1. Sc2Pt2Ga (space group Immm), (100) surface, 8.5 Å film: hybrid DFT (HSE06) WF 4.2 eV
2. magnesium indium arsenide (MgIn₂As₂), (101̄0) thin film, about 10 Å thick (on the ordered crystal's own axes): hybrid DFT (HSE06) WF 5.1 eV
3. tetragonal zirconium cobalt germanide (ZrCoGe) (space group P4/nmm), (001) surface plane, 12.8 Å film: DFT-PBEsol WF 3.1 eV
4. trigonal copper iron aluminum oxide (Cu₂FeAlO₄) (space group P3̄m1), (101̄0) surface plane, 4.9 Å film: DFT-PBEsol (remark: doubtful: the run may have ended in a false, metastable or unconverged electronic or spin state) WF 4.7 eV
5. strontium lanthanum zinc silicide (SrLaZn₂Si₂), (112̄0) thin film, about 8 Å thick (on the ordered crystal's own axes), with Ce for the outermost La: DFT (r2SCAN) (remark: doubtful: the cells may be in different spin or electronic states, so their differences needn't come from the stated change) WF 3.5 eV
6. tetragonal scandium manganese germanide (ScMnGe) (space group P4/nmm), (100) surface plane, 9.5 Å film: DFT-PBEsol WF 4.0 eV
7. tetragonal ordered IrIn₀.₂Al₀.₈ (space group P4/mmm), (101) surface plane, 8.8 Å film: DFT (r2SCAN) WF 4.1 eV
8. tetragonal Ba-Au-Sn compound BaAuSn₃ (space group I4mm), (100) surface plane, 5.0 Å film: r²SCAN+SOC WF 4.0 eV
9. monoclinic Au-Ag-In compound Au₂Ag₃In₂ (space group C2/m), (100) surface plane, 9.6 Å film: r²SCAN+SOC WF 4.2 eV
10. rhombohedral W-Cr compound W₇Cr₆ (space group R3̄m), (101̄1) surface plane, 12.4 Å film: HISS WF 4.6 eV
11. trigonal Fe-Co-Pd compound Fe₂Co₃Pd₃ (space group P3m1), (112̄0) surface plane, 4.0 Å film: DFT-PBEsol WF 4.6 eV
12. tetragonal ordered Zr₂Ge₀.₅Si₀.₅ (space group P4/mcc), (101) surface plane, 8.3 Å film: DFT (r2SCAN) WF 3.3 eV
13. NiAs-type NiPo, (101̄0) surface plane, 10.8 Å film: v2-sregTM WF 4.4 eV
14. Zr-Ti-Zn compound Zr₂TiZn₃, (101) thin film, about 12 Å thick ({310} on the underlying cubic axes), with Cu for the outermost Zn: DFT (r2SCAN) (remark: doubtful: the cells may be in different spin or electronic states, so their differences needn't come from the stated change) WF 3.9 eV
15. monoclinic Pd-In-Al compound Pd₈InAl₂ (space group C2/m), (100) surface plane, 19.3 Å film: DFT-PBEsol WF 4.6 eV
16. indium selenide (In₃Se₄), neutral vacant indium site (VIn) (6-fold site) in a sheet, 28-atom cell: rev-vdW-DF2 (remark: doubtful) WF 5.8 eV